Simulation summary

Task: estimate the r2SCAN result for orthorhombic La3CoAg2 (Cmmm, No. 65).
Answer: field gradient Vzz (Co) 4.54 ×10²¹ V/m², field gradient's asymmetry (Co) 0.70, quadrupole coupling size (Co) 46.1 MHz, highest NQR line (Co) 9.37 MHz, field gradient Vzz (Ag) -8.76 ×10²¹ V/m² and field gradient's asymmetry (Ag) 0.04

Q: What does r2SCAN give for tetragonal TiNi15Zn4 (P4/mmm, No. 123)?
A: The field gradient Vzz (Ti) is 0.07 ×10²¹ V/m², the field gradient's asymmetry (Ti) is 0.00, the quadrupole coupling size (Ti) is 0.389 MHz and the highest NQR line (Ti) is 0.083 MHz.

Q: What does r2SCAN give for orthorhombic ScPtCu (Cmcm, No. 63)?
A: The field gradient Vzz (Sc) is -1.32 ×10²¹ V/m², the field gradient's asymmetry (Sc) is 0.61, the quadrupole coupling size (Sc) is 7.00 MHz, the highest NQR line (Sc) is 1.44 MHz, the field gradient Vzz (Cu) is -3.11 ×10²¹ V/m² and the field gradient's asymmetry (Cu) is 0.11.

Q: What does r2SCAN give for monoclinic LiCm(CN2)2 (P2_1/m, No. 11)?
A: The field gradient Vzz (Li) is 0.151 ×10²¹ V/m², the field gradient's asymmetry (Li) is 0.45, the quadrupole coupling size (Li) is 0.146 MHz and the highest NQR line (Li) is 0.075 MHz.

Q: What does r2SCAN give for hexagonal SrHgOSe (P6_3mc, No. 186)?
A: The field gradient Vzz (Sr) is 11.0 ×10²¹ V/m², the field gradient's asymmetry (Sr) is 0.00, the quadrupole coupling size (Sr) is 81.4 MHz, the highest NQR line (Sr) is 13.6 MHz, the field gradient Vzz (O) is 10.2 ×10²¹ V/m² and the field gradient's asymmetry (O) is 0.00.

Q: What does r2SCAN give for monoclinic Ag3RhF7 (Cm, No. 8)?
A: The field gradient Vzz (Rh) is -4.15 ×10²¹ V/m² and the field gradient's asymmetry (Rh) is 0.29.

Q: What does r2SCAN give for orthorhombic K2ZnSi4O10 (P2_12_12_1, No. 19)?
A: The field gradient Vzz (Zn) is 2.95 ×10²¹ V/m², the field gradient's asymmetry (Zn) is 0.25, the quadrupole coupling size (Zn) is 8.69 MHz and the highest NQR line (Zn) is 2.58 MHz.

Q: What does r2SCAN+rVV10 give for orthorhombic Y5Bi4Te (Immm, No. 71)?
A: The field gradient Vzz (Te) is 2.28 ×10²¹ V/m² and the field gradient's asymmetry (Te) is 0.32.

Q: What does r2SCAN+rVV10 give for orthorhombic Tl2PdI2Cl2 (Pmm2, No. 25)?
A: The field gradient Vzz (I) is 55.2 ×10²¹ V/m², the field gradient's asymmetry (I) is 0.04, the quadrupole coupling size (I) is 919 MHz, the highest NQR line (I) is 276 MHz, the field gradient Vzz (Cl) is 13.0 ×10²¹ V/m² and the field gradient's asymmetry (Cl) is 0.17.

Task: estimate the r2SCAN result for orthorhombic ZrPd2Zn (Pmmn, No. 59).
Answer: field gradient Vzz (Zr) 2.16 ×10²¹ V/m², field gradient's asymmetry (Zr) 0.76, quadrupole coupling size (Zr) 9.19 MHz, highest NQR line (Zr) 2.53 MHz, field gradient Vzz (Pd) -2.87 ×10²¹ V/m² and field gradient's asymmetry (Pd) 0.98

Q: What does r2SCAN+rVV10 give for Ca2HgSb (Amm2)?
A: The field gradient Vzz (Sb) is -13.7 ×10²¹ V/m², the field gradient's asymmetry (Sb) is 0.04, the quadrupole coupling size (Sb) is 180 MHz and the highest NQR line (Sb) is 53.9 MHz.

Task: estimate the r2SCAN result for cubic Laves phase LuAl2.
Answer: field gradient Vzz (Lu) 0.00 ×10²¹ V/m², field gradient Vzz (Al) 0.85 ×10²¹ V/m², field gradient's asymmetry (Al) 0.00, quadrupole coupling size (Al) 3.01 MHz and highest NQR line (Al) 0.902 MHz

Task: estimate the r2SCAN result for monoclinic ordered Ba0.5Sr2.5Ga2 (C2/m, No. 12).
Answer: field gradient Vzz (Ba) 12.1 ×10²¹ V/m², field gradient's asymmetry (Ba) 0.92, quadrupole coupling size (Ba) 69.0 MHz and highest NQR line (Ba) 39.1 MHz

Q: What does r2SCAN give for tetragonal TaZn2In (P4/mmm, No. 123)?
A: The field gradient Vzz (Ta) is -6.08 ×10²¹ V/m², the field gradient's asymmetry (Ta) is 0.00, the quadrupole coupling size (Ta) is 466 MHz, the highest NQR line (Ta) is 99.8 MHz, the field gradient Vzz (Zn) is 6.49 ×10²¹ V/m² and the field gradient's asymmetry (Zn) is 0.20.

Q: What does r2SCAN give for KCu3O2(AsO4)2 (C2/m)?
A: The field gradient Vzz (K) is -2.35 ×10²¹ V/m², the field gradient's asymmetry (K) is 0.66, the quadrupole coupling size (K) is 3.43 MHz, the highest NQR line (K) is 1.84 MHz, the field gradient Vzz (As) is -8.22 ×10²¹ V/m² and the field gradient's asymmetry (As) is 0.86.

Q: What does r2SCAN give for Y2Co2GeC (Immm)?
A: The field gradient Vzz (Y) is 6.80 ×10²¹ V/m², the field gradient's asymmetry (Y) is 0.78, the field gradient Vzz (Co) is -4.52 ×10²¹ V/m², the field gradient's asymmetry (Co) is 0.22, the quadrupole coupling size (Co) is 45.9 MHz and the highest NQR line (Co) is 9.78 MHz.

Task: estimate the r2SCAN+rVV10 result for tetragonal CsTlIn2Br8 (I-4, No. 82).
Answer: field gradient Vzz (Cs) -0.21 ×10²¹ V/m², field gradient's asymmetry (Cs) 0.00, quadrupole coupling size (Cs) 0.017 MHz, highest NQR line (Cs) 0.004 MHz, field gradient Vzz (Tl) 0.68 ×10²¹ V/m² and field gradient's asymmetry (Tl) 0.00

Task: estimate the r2SCAN result for cubic PdBe4Al (F-43m, No. 216).
Answer: field gradient Vzz (Pd) 0.00 ×10²¹ V/m², field gradient Vzz (Be) -0.35 ×10²¹ V/m², field gradient's asymmetry (Be) 0.00, quadrupole coupling size (Be) 0.454 MHz, highest NQR line (Be) 0.227 MHz and field gradient Vzz (Al) 0.00 ×10²¹ V/m²

Q: What does r2SCAN+rVV10 give for rhombohedral PbSn2I6 (R-3m, No. 166)?
A: The field gradient Vzz (Pb) is 0.75 ×10²¹ V/m², the field gradient's asymmetry (Pb) is 0.00, the field gradient Vzz (Sn) is 0.84 ×10²¹ V/m² and the field gradient's asymmetry (Sn) is 0.00.

Task: estimate the r2SCAN result for orthorhombic Ni2PdAs (Cmcm, No. 63).
Answer: field gradient Vzz (Ni) -2.46 ×10²¹ V/m², field gradient's asymmetry (Ni) 0.14, quadrupole coupling size (Ni) 9.62 MHz, highest NQR line (Ni) 4.83 MHz, field gradient Vzz (As) -5.02 ×10²¹ V/m² and field gradient's asymmetry (As) 0.86

Task: estimate the r2SCAN result for Cu2Sb-type manganese aluminum germanide.
Answer: field gradient Vzz (Mn) 1.24 ×10²¹ V/m², field gradient's asymmetry (Mn) 0.00, quadrupole coupling size (Mn) 9.86 MHz, highest NQR line (Mn) 2.96 MHz, field gradient Vzz (Al) -2.40 ×10²¹ V/m² and field gradient's asymmetry (Al) 0.00

Task: estimate the r2SCAN result for monoclinic Ba2MgIn3 (Cm, No. 8).
Answer: field gradient Vzz (Mg) 0.57 ×10²¹ V/m², field gradient's asymmetry (Mg) 0.01, quadrupole coupling size (Mg) 2.73 MHz and highest NQR line (Mg) 0.819 MHz

Task: estimate the r2SCAN result for Co3Ge (P63/mmc).
Answer: field gradient Vzz (Co) 5.35 ×10²¹ V/m², field gradient's asymmetry (Co) 0.92, quadrupole coupling size (Co) 54.3 MHz, highest NQR line (Co) 10.6 MHz, field gradient Vzz (Ge) -1.26 ×10²¹ V/m² and field gradient's asymmetry (Ge) 0.00

Task: estimate the r2SCAN result for rhombohedral ScCo3Si7 (R-3c, No. 167).
Answer: field gradient Vzz (Sc) 1.86 ×10²¹ V/m², field gradient's asymmetry (Sc) 0.00, quadrupole coupling size (Sc) 9.92 MHz, highest NQR line (Sc) 2.13 MHz, field gradient Vzz (Co) -4.86 ×10²¹ V/m² and field gradient's asymmetry (Co) 0.39